DFT results

At the r2SCAN level, Co substituting for Ni at the Σ7 (321)[-111] symmetric tilt grain boundary in CsCl-type NiAl (one solute atom per 0.92 nm²) (remark: not checked against measurements) shows a min E_seg vs. substitutional solute in bulk NiAl (E_seg < 0: segregation favored) of -0.05 eV.